InGaZnO4 (amorphous, low density, 5.24 g/cm³), Ga atom (bonded to 4 O at 1.82 to 1.90 Å), quenched, defect-free, sample ID 7; LAK on r2SCAN geometries (remark: such values missed their lab check; a learned potential made the glass); ⁷¹Ga quadrupole coupling C_Q (eQV_zz/h) 19.9 MHz